DFT results

r²SCAN predicts that tetragonal Mg-Ta-Pt compound Mg₂TaPt₃ in P4/mmm has a cell length a of 2.895 Å, a cell length c of 11.24 Å, a crystal density of 14.35 g/cm^3 and a mean nearest-neighbour distance of 2.762 Å.
r²SCAN predicts that monoclinic ordered MgS₀.₂₅Se₀.₇₅ in Cm (remark: without LO-TO splitting) has a top zone-centre optical mode of 330 cm^-1.